Computed values

## Mg8Ir2Sn in Immm
r2SCAN results
resistivity times mean free path along worst axis: 35.1 ×10⁻¹⁶ Ω m²

## Ag5Sc2Cl12 in C2/m
r²SCAN+rVV10 results
plasma frequency: 1.35 eV
rms Fermi velocity: 4.34 ×10⁵ m/s
resistivity times mean free path: 117 ×10⁻¹⁶ Ω m²
lowest plasma frequency: 0.12 eV
highest plasma frequency: 2.32 eV
resistivity times mean free path along best axis: 39.5 ×10⁻¹⁶ Ω m²

## NaTlMg2F6 in P4/mmm
HSE06 results
computed band gap: 5.65 eV

## AgCuScSe3 in Cmcm
r²SCAN+rVV10 results
field gradient Vzz (Sc): 1.64 ×10²¹ V/m²
field gradient's asymmetry (Sc): 0.44
quadrupole coupling size (Sc): 8.74 MHz
highest NQR line (Sc): 1.84 MHz